thallium cadmium tin telluride Tl2CdSnTe4 (I-42m, No. 121); r2SCAN+rVV10; lattice thermal conductivity in its best direction at 300 K by the Boltzmann equation in r2SCAN: 0.59 W/(m K)
verbeekite (PdSe2); DFT (r2SCAN); lattice thermal conductivity in its best direction at 300 K by the Boltzmann equation in r2SCAN: 11.46 W/(m K)
ZnGaPS (R3m), temperature: 300, grain: 20; r2SCAN+rVV10; lattice thermal conductivity in its best direction at 300 K by the Boltzmann equation in r2SCAN: 36.00 W/(m K); mean lattice thermal conductivity with one isotope of each element at 300 K by the Boltzmann equation in r2SCAN: 36.02 W/(m K); share of the heat-carrying phonons' scattering that is by four-phonon collisions at 300 K by the Boltzmann equation in r2SCAN: 11.6 %; free path beyond which half of the heat is carried at 300 K by the Boltzmann equation in r2SCAN: 463.0 nm; lattice thermal conductivity along a at 300 K by the Boltzmann equation in r2SCAN: 33.45 W/(m K); lattice thermal conductivity along b at 300 K by the Boltzmann equation in r2SCAN: 33.45 W/(m K)
lithium magnesium silicide Li2Mg3Si2 (R3m, No. 160); DFT (r2SCAN); lattice thermal conductivity in its best direction at 300 K by the Boltzmann equation in r2SCAN: 3.58 W/(m K)
radium aluminum oxide RaAl2O4 (P6322, No. 182); DFT (r2SCAN); lattice thermal conductivity in its best direction at 300 K by the Boltzmann equation in r2SCAN: 3.80 W/(m K)
MgAl2O4 spinel; DFT (r2SCAN); lattice thermal conductivity in its best direction at 300 K by the Boltzmann equation in r2SCAN: 35.73 W/(m K)
ZnGa2GeN4 (Pmn21, No. 31), temperature: 300; DFT (r2SCAN); lattice thermal conductivity in its best direction at 300 K by the Boltzmann equation in r2SCAN: 95.20 W/(m K); mean lattice thermal conductivity with one isotope of each element at 300 K by the Boltzmann equation in r2SCAN: 99.44 W/(m K); share of the heat-carrying phonons' scattering that is by four-phonon collisions at 300 K by the Boltzmann equation in r2SCAN: 3.5 %; free path beyond which half of the heat is carried at 300 K by the Boltzmann equation in r2SCAN: 580.9 nm; lattice thermal conductivity along a at 300 K by the Boltzmann equation in r2SCAN: 89.01 W/(m K); lattice thermal conductivity along b at 300 K by the Boltzmann equation in r2SCAN: 88.91 W/(m K)
potassium magnesium oxide K2MgO2 (Ibam, No. 72); DFT (r2SCAN); lattice thermal conductivity in its best direction at 300 K by the Boltzmann equation in r2SCAN: 6.08 W/(m K)